Relaxed structures from a DFT study of the aqueous cleavage of the Si-Si bond of SiF-Si at a corner of a ten-atom cage cut from silicon and capped with H, as on a (111) face (a cluster model of silicon) by water (helped by NH3); 3 further explicit waters

They can include metastable forms and fragments. Learned potentials proposed many of the starting structures.

The reactants' complex (1 F, 26 H, 1 N, 4 O and 10 Si atoms, singlet), relaxed in B3LYP-D4 in a continuum of water:
42
pbc="F F F"
F 1.902 -0.728 -2.507
Si 0.437 -0.912 -1.74
Si -0.482 -2.977 -2.377
Si -2.547 -3.228 -1.282
Si -2.203 -3.183 1.039
Si -1.256 -1.128 1.662
Si -2.684 0.627 1.04
Si -3.034 0.583 -1.281
Si -3.981 -1.474 -1.896
Si -0.977 0.849 -2.385
Si 0.806 -0.834 0.578
O 2.269 3.259 -0.722
N 0.735 2.072 3.438
O 3.867 1.148 -1.471
O 4.41 0.604 1.175
O 2.973 2.767 1.961
H 0.445 -4.076 -1.994
H -0.669 -3.008 -3.854
H -3.145 -4.535 -1.681
H -1.3 -4.297 1.438
H -3.504 -3.366 1.74
H -1.032 -1.097 3.136
H -2.074 1.928 1.435
H -3.989 0.494 1.744
H -3.941 1.698 -1.679
H -4.217 -1.503 -3.366
H -5.293 -1.643 -1.211
H -1.169 0.832 -3.861
H -0.357 2.149 -2.006
H 1.383 0.485 0.934
H 1.765 -1.903 0.97
H 2.797 2.496 -1.069
H 1.349 3.037 -0.929
H 0.769 1.097 3.747
H 0.599 2.64 4.277
H -0.115 2.168 2.877
H 3.319 0.435 -1.839
H 4.099 0.857 -0.555
H 3.909 1.383 1.542
H 5.336 0.761 1.413
H 2.643 3.008 1.067
H 2.158 2.516 2.491

The products' complex (1 F, 26 H, 1 N, 4 O and 10 Si atoms, singlet), relaxed in B3LYP-D4 in a continuum of water:
42
pbc="F F F"
F -2.344 0.993 -2.469
Si -1.325 0.312 -1.357
Si -1.912 1.234 0.741
Si -0.273 0.663 2.34
Si 1.269 -0.876 1.463
Si 2.379 0.058 -0.385
Si 3.59 1.917 0.377
Si 2.188 3.528 1.357
Si 0.905 2.558 3.069
Si 0.809 4.595 -0.214
Si 0.884 0.74 -2.079
O -0.433 -4.883 -0.015
N -2.319 -2.87 0.689
O -3.197 -2.633 -2.936
O -1.545 -1.272 -1.308
O 0.393 -3.014 -1.823
H -2.118 2.708 0.734
H -3.199 0.606 1.164
H -0.941 0.054 3.529
H 2.278 -1.2 2.512
H 0.586 -2.143 1.093
H 3.34 -0.942 -0.934
H 4.589 1.488 1.398
H 4.339 2.535 -0.753
H 3.049 4.588 1.962
H 1.82 2.163 4.178
H -0.048 3.568 3.61
H -0.216 3.667 -0.749
H 1.612 5.117 -1.351
H 1.157 -0.062 -3.306
H 1.153 2.165 -2.415
H -3.859 -2.011 -3.272
H -0.091 -4.294 -0.737
H -1.711 -3.708 0.552
H -2.152 -2.471 1.618
H -3.304 -3.137 0.612
H -2.605 -2.083 -2.356
H -2.064 -2.161 -0.071
H -0.802 -5.655 -0.469
H 0.11 5.737 0.434
H 0.334 -3.247 -2.76
H -0.326 -2.332 -1.676

An intermediate (1 F, 26 H, 1 N, 4 O and 10 Si atoms, singlet), relaxed in B3LYP-D4 in a continuum of water:
42
pbc="F F F"
F 1.313 1.512 -1.323
Si 0.894 0.238 -0.073
Si 2.203 -1.325 -1.258
Si 0.946 -3.129 -2.095
Si 0.459 -4.6 -0.336
Si -0.729 -3.399 1.288
Si -2.801 -2.908 0.31
Si -2.424 -1.384 -1.43
Si -1.051 -2.364 -3.059
Si -1.398 0.542 -0.552
Si 0.412 -1.391 1.761
O -1.296 4.225 0.896
N -0.25 2.456 2.796
O 0.653 4.056 -1.03
O 2.769 3.693 0.714
O 1.608 1.209 1.132
H 3.226 -1.911 -0.339
H 2.968 -0.749 -2.406
H 1.744 -3.841 -3.14
H 1.738 -5.128 0.221
H -0.324 -5.771 -0.827
H -0.944 -4.27 2.485
H -3.727 -2.289 1.303
H -3.466 -4.141 -0.202
H -3.725 -1.006 -2.061
H -1.766 -3.5 -3.71
H -0.747 -1.369 -4.128
H -2.121 0.871 0.716
H -1.692 1.667 -1.49
H 1.665 -1.838 2.46
H -0.394 -0.766 2.867
H -1.348 5.15 1.181
H -0.63 4.216 0.166
H 0.162 2.93 3.607
H -0.964 1.797 3.12
H -0.683 3.162 2.15
H 0.593 4.541 -1.867
H 0.819 3.111 -1.268
H 2.123 4.031 0.055
H 3.622 3.697 0.253
H 2.066 2.037 0.847
H 0.493 1.937 2.267

An intermediate (1 F, 26 H, 1 N, 4 O and 10 Si atoms, singlet), relaxed in B3LYP-D4 in a continuum of water:
42
pbc="F F F"
F -2.989 -2.11 -0.355
Si -1.571 -1.166 -0.303
Si -0.51 -2.214 1.498
Si -0.494 -0.914 3.461
Si -2.462 0.356 3.569
Si -2.462 1.98 1.879
Si -0.55 3.326 2.077
Si 1.318 1.95 1.76
Si 1.36 0.519 3.613
Si 0.833 0.529 -0.058
Si -2.569 0.945 -0.232
O 1.054 -3.237 -2.119
N -0.453 0.437 -3.708
O -0.996 -1.544 -1.831
O 3.115 -1.411 -2.294
O 2.238 0.103 -4.428
H 0.883 -2.596 1.136
H -1.194 -3.499 1.861
H -0.485 -1.863 4.617
H -2.562 1.019 4.901
H -3.653 -0.53 3.427
H -3.689 2.82 2.029
H -0.558 4.014 3.401
H -0.616 4.396 1.038
H 2.555 2.799 1.773
H 2.602 -0.309 3.62
H 1.314 1.233 4.923
H 1.039 1.434 -1.256
H 2.137 -0.255 -0.107
H -1.958 1.843 -1.254
H -4.023 0.865 -0.591
H 1.856 -2.665 -2.173
H 1.177 -3.764 -1.314
H -0.607 1.351 -3.27
H 0.553 0.351 -3.994
H -1.057 0.356 -4.533
H -0.689 -0.32 -3.019
H -0.229 -2.178 -1.906
H 4.045 -1.682 -2.233
H 2.937 -0.901 -1.478
H 2.63 -0.41 -3.683
H 2.726 0.94 -4.443
